## Nb₂IrCo₅ in Amm2
rev-vdW-DF2 results
volume: 12 A^3/atom

## TiPt2Se3Te3 in P3m1
HSE06+D3(BJ) results
volume: 22 A^3/atom